Calculated properties

With r2SCAN+rVV10, we obtain for diniobium nitride [I41/amd] a N(E) within ~0.2 eV of E_F of 0.442 states/eV per atom.
Calculations on NbZrN2 [P-6m2] (at the lattice parameters of HfZrN2) with LDA yield a N(E) within ~0.2 eV of E_F of 0.502 states/eV per atom.
With r²SCAN, we obtain for Ag3In [I4/mmm] (-1.6% [001] uniaxial strain) a calculated band-gap energy of 0.00 eV.
Calculations on Hf6AlGaN [F-43m] (at the lattice parameters of Hf6InGaN) with r²SCAN yield a N(E) within ~0.2 eV of E_F of 0.828 states/eV per atom.
With r²SCAN, we obtain for VNiSi [Pnma] an E_f of -0.60 eV atom⁻¹.
Calculations on InRuNi2C [P4/mmm] with r²SCAN yield an elastic constant C33 of 479.7 GPa, an elastic constant C44 of 76.93 GPa, an isotropic Poisson ratio (VRH) of 0.324, a longitudinal sound velocity v_l (polycrystalline) of 5.994 km/s, a S-wave velocity of the polycrystalline material of 3.060 km/s and a Debye temperature from elastic constants of 444.6 K.
Calculations on Os2CoGe [F-43m] with PBEsol+SOC yield a N(E) within ~0.2 eV of E_F of 1.215 states/eV per atom, a highest spin magnetic moment among all atomic sites of 1.273 Bohr magnetons and a largest absolute orbital contribution to an atom's magnetic moment of 0.019 Bohr magnetons.
With r²SCAN, we obtain for TaWMo4CuIr [Pmm2] (+2% biaxial strain in the (010) plane) (remark: doubtful: the average over energy may be far from the value at the Fermi level itself, and can even change the other way) a N(E) within ~0.2 eV of E_F of 1.090 states/eV per atom.
Calculations on L12 titanium trialuminide [Pm-3m] with PET-MAD-S 1.6 (machine-learned potential) yield a V/N of 15.5 Å^3/atom.
With HSE06, we obtain for Zr4Ga3Al [Pmm2] a N(E) within ~0.2 eV of E_F of 0.485 states/eV per atom, a Voigt–Reuss–Hill shear modulus of 74.01 GPa, a Hill Young's modulus E_H of 184.1 GPa, an isotropic Poisson ratio (VRH) of 0.244, a longitudinal sound velocity v_l (polycrystalline) of 5.829 km/s and a S-wave velocity of the polycrystalline material of 3.392 km/s.
With PET-MAD-S 1.6 (machine-learned potential), we obtain for Mo3Au2 [I4/mmm] (at the lattice parameters of Nb3Au2) a Voigt–Reuss–Hill shear modulus of 48.23 GPa, a Hill Young's modulus E_H of 128.3 GPa, an elastic constant C11 of 167.2 GPa, an elastic constant C12 of 114.6 GPa, an elastic constant C13 of 102.6 GPa and an elastic constant C33 of 163.2 GPa.
Calculations on CoCd [P6/mmm] (spin-parallel state) with PBEsol+SOC yield a N(E) within ~0.2 eV of E_F of 0.767 states/eV per atom, a highest spin magnetic moment among all atomic sites of 1.382 Bohr magnetons and a largest absolute orbital contribution to an atom's magnetic moment of 0.084 Bohr magnetons.